Relaxed structures from a DFT study of the gas-phase ligand exchange RhH2Cl + AlH3 → RhH3 + AlH2Cl

They can include metastable forms and fragments. Learned potentials proposed many of the starting structures.

The products' complex (1 Al, 1 Cl, 5 H and 1 Rh atoms, singlet), relaxed in ωB97X-D3(BJ):
8
pbc="F F F"
Rh -0.007 0.535 -1.178
Cl 1.999 -0.46 1.919
H -1.432 0.245 -0.802
H -0.684 1.93 -1.369
Al 0.281 -0.812 0.746
H 0.708 -1.091 -0.913
H -0.906 -1.588 1.423
H 0.041 1.24 0.173

The reactants' complex (1 Al, 1 Cl, 5 H and 1 Rh atoms, singlet), relaxed in ωB97X-D3(BJ):
8
pbc="F F F"
Rh -0.54 0.286 -1.013
Cl -0.86 -0.726 -2.991
H 0.612 -0.661 -0.665
H -1.4 -0.584 -0.152
Al 0.613 0.203 1.106
H -0.026 -0.631 2.281
H 2.082 0.782 1.174
H -0.48 1.331 0.26
